crystal  case  theory  remark  edge a of its 5-atom cell [Å]  edge b of its 5-atom cell [Å]  edge c of its 5-atom cell [Å]
bulk PbTiO3 in the tetragonal P4mm phase  at -1% biaxial strain in its (001) plane  r²SCAN+rVV10  not checked against measurements  3.840  3.840  4.298